1. 33R-SiC (No. 160): r²SCAN lattice parameter a 3.078 angstrom, lattice parameter c 83.07 angstrom, ρ 3.225 g/cm³, mean nearest-neighbour distance 1.884 angstrom, distance from carbon to the closest atom in its first coordination shell 1.883 angstrom, d_max from C to its first coordination shell 1.893 angstrom [observed: a = 3.073, c = 82.94 Å (33R); SiC (phase not stated): density 3.21 g/cm³ (pore-free)]